Simulation summary

According to transition-state theory on rev-vdW-DF2//r2SCAN+rVV10, the reaction MoCl5 → MoCl4* + Cl* at a full inhibitor layer of butylphosphonic acid (bound by BuPO3H2 → PC4H10O3* + ½ H2; 5.9 per nm²), less one molecule per cell, on bare Mo(110) (1.54 nm² cell, gas at 10 Pa) (remark: not checked against measurements; a product has no bond to the surface, and might desorb; an unconfirmed saddle; each molecule is taken to wait as the bound ion; the inhibitors move aside, over an unknown barrier; the reference layer relaxed to a lower form; with estimated vibrations) has a log10 of the reverse rate constant in s⁻¹ (400 °C) of 5.0.
At the transition-state theory on r2SCAN+rVV10 level, the reaction O-H* + Ta(NMe2)5 → O-Ta(NMe2)4* + HNMe2 (Ta(NMe2)5 = pentakis(dimethylamido)tantalum) on methylated amorphous SiO2 (a model of SiOCH), with 2.8 Si-CH3 and 1.4 OH per nm² (1.45 nm² cell, gas at 10 Pa) (remark: this method missed its lab check on sticking probabilities; one patch of a glass that a learned potential made; the slab may have a lower form) shows a log10 of the reverse rate constant in s⁻¹ (250 °C) of 8.3 and a log10 of the reaction probability per collision (250 °C) of 0.0.
According to transition-state theory on rev-vdW-DF2//r2SCAN+rVV10, the reaction O-H* + Mo(NtBu)2(NMe2)2 → O-Mo(NtBu)2(NMe2)* + HNMe2 (Mo(NtBu)2(NMe2)2 = bis(tert-butylimido)bis(dimethylamido)molybdenum) at a full inhibitor layer of bis(dimethylamino)dimethylsilane (bound by SiMe2(NMe2)2 + H* → SiC4H12N* + C2H7N; 1.8 per nm²) on amorphous Al2O3 with 7.2×10¹⁴ OH/cm² (1.11 nm² cell, gas at 10 Pa) (remark: not checked against measurements; an unconfirmed saddle; one patch of a glass that a learned potential made; the slab has a lower form; with estimated vibrations) has a log10 of the reverse rate constant in s⁻¹ (250 °C) of 10.4 and a log10 of the reaction probability per collision (250 °C) of -18.3.
At the transition-state theory on HSE06-D3(BJ)//r2SCAN+rVV10 level, the reaction N-H* + Hf(OtBu)4 → N-Hf(OtBu)3* + tBuOH (Hf(OtBu)4 = tetrakis(tert-butoxo)hafnium) at a full inhibitor layer of acetylacetone (enol) (bound by Hacac + NH2* → C5H7O2* + NH3; 3.4 per nm²), less one molecule per cell, on a-Si3N4 slab terminated by NH2 (4.3 nm⁻²) and NH (4.3 nm⁻²) (1.16 nm² cell, gas at 10 Pa) (remark: not checked against measurements; a higher saddle may lie on the way; its edge-sharing tetrahedra may be unusually reactive; one patch of a glass that a learned potential made; the slab has a lower form; with estimated vibrations) shows a log10 of the reverse rate constant in s⁻¹ (250 °C) of 12.4 and a log10 of the reaction probability per collision (250 °C) of -38.9.